{"formula": "ordered HfSe2I0.5Br1.5", "sg": "P1, No. 1", "xc": "HSE06+D3(BJ)", "ΔEf [eV atom⁻¹]": -1.29}
{"formula": "CuTaGe", "sg": "I4/mmm, No. 139", "xc": "PBEsol+SOC", "remark": "doubtful: it includes the strain energy of another functional's geometry", "ΔEf [eV atom⁻¹]": -0.23}
{"formula": "ordered In0.5Al0.5N", "sg": "P3m1, No. 156", "case": "-0.5% isotropic strain within the (11-20) plane", "xc": "OFR2", "calculated direct band gap [eV]": 0.970, "measured": "In0.5Al0.5N (alloy, wurtzite, P63mc): optical gap = 2.56 eV (film, sputtered on sapphire, degenerate n-type 10^20-10^21 cm-3, Burstein-Moss shifted)"}
{"formula": "strontium hexafluorogermanate (SrGeF6)", "sg": "R-3, No. 148", "xc": "HSE06", "ΔEf [eV atom⁻¹]": -3.21}